compound, functional, remark, vacancy formation energy of Ta [eV], self-interstitial formation energy in Ta [eV]
Ta self-diffusion along the Σ5 (310)[001] symmetric tilt grain boundary in bcc Ta, RPBE, the same calculation in r2SCAN missed its lab check, 1.01, 0.91